Calculations on the Ni_Pt defect in Pd1 Pt2 Ti2 (P4/mbm, No. 127) (1 in 12) with hybrid DFT (HSE06) yield a substitution energy of 1.03 eV.